compound  case  method  remark  O 1s BE shift (initial state only) vs. mean O BE of the defect-free film [eV]  ΔEB(O 1s, initial state) with respect to the same site in the defect-free cell [eV]
InGaZnO4 in the amorphous state  O atom (bonded to 1 In, 1 Ga and 1 Zn; 3.11 Å from the defect) at interstitial H (charge -1; as H on metal; nearest metals Zn at 1.7 Å, Ga at 1.7 Å, Zn at 2.7 Å, Ga at 3.2 Å and Ga at 3.2 Å)  r²SCAN  not checked against measurements; a learned potential made the glass; usually not the lowest form at this charge; without the cell's charged background, about 0.2 eV higher per unit of positive charge; with the core hole its sign may differ  -0.47  0.02